DFT results

tetragonal RbSrSb in P4/nmm, (100) face, 14.0 Å thick layer by HSE06 → calculated smallest direct gap 1.370 eV